{"formula": "out-diffusion of sulfur at the (10-10) face of ruthenium", "case": "areal density 1.4 S nm⁻², outward hop from the lowest-energy site between 2.15 and 4.3 Å deep to the lowest-energy on-surface site", "xc": "RPBE on rescaled rev-vdW-DF2 geometries", "remark": "not checked against measurements; metastable, as a structure with a displaced host atom lies lower; the saddle leads to a state with a displaced host atom; not the effective barrier, as the route passes a lower minimum that would trap the atom", "energy of the saddle point relative to the starting site, without zero-point energy [eV]": 0.11}